First-principles data

Crystal, Theory, Specific resistance γR [fΩ m²]
Σ13(320) Rh grain boundary with N substituted at the tight site, "LDA (CP2K, on a learned potential's structure, f shell: True)", 0.711
"Rh Σ9(221) grain boundary with B, C and S at interstitial sites 1, 2 and 3 respectively", "r2SCAN (CP2K, on a learned potential's structure, mesh ang: 28, transmission mesh ang: 130)", 0.818